DFT results

Within DFT (LDA), tetragonal Ba₄HfZrSi₄O₁₆ (space group P4) is found to have a formation energy of -3.36 eV/atom. Within DFT-PBE, hexagonal ScNbInC (space group P6₃mc) is found to have a formation energy of -0.59 eV/atom. A neutral vacancy on the Nb sublattice (V_Nb) (site 1 of 2) in monoclinic TaNbN₂ (space group Cm) (24 atoms/cell) was studied in DFT-r2SCAN, where its density of states within about 0.4 eV of the Fermi level equals 0.188 states/eV per atom. Within rSCAN, the (110) LT-TiPtGe surface (slab thickness = 12.5 Å) is found to have a calculated band gap of 0.20 eV. Within vdW-DF2, the (0001) rhombohedral Fe₃Ni₂ surface (space group R-3m) (slab thickness = 12.1 Å) is found to have a work function of 3.65 eV. Within DFT-r2SCAN, a neutral vacancy on the Se sublattice (V_Se) (next to 3 Mg and 1 Zn) in trigonal MgZnSe₂ (space group P3m1) (36-atom supercell, referenced to the pure elements) (remark: doubtful: it includes the strain energy of another functional's geometry) is found to have a formation energy of 4.29 eV. Within DFT (LDA), trigonal InGaAsSb (space group P3m1) is found to have a density of states within about 0.2 eV of the Fermi level of 0.121 states/eV per atom. The (110) surface of AlN (space group F-43m) (4.6 Å film) was studied in DFT-HSE06, where its ionization potential equals 5.99 eV. In experiments on AlN (P63mc), the ionisation energy is 9.5 eV (air-exposed epitaxial film, unchanged after sputter and anneal, synchrotron ARUPS).